Calculated properties

hybrid DFT (HSE06) run on O vacancy with added H and Cl near the interface of SiO2 on Si(001) (model 2), 0.8 Å into the Si from interface 1 (remark: one site in one model; not checked against measurements) finished: passivation reaction energy (negative if exothermic) exchanging atoms with H2 molecules and Cl2 molecules (Fermi level at mid-gap of Si) = -0.93 eV, passivation reaction energy (negative if exothermic) from HCl (Fermi level at mid-gap of Si) = 0.05 eV